Cu2Ti3 (#139), in the Zr3Cu2 lattice
functional: HSE06
theoretical band gap E_g: 0.00 eV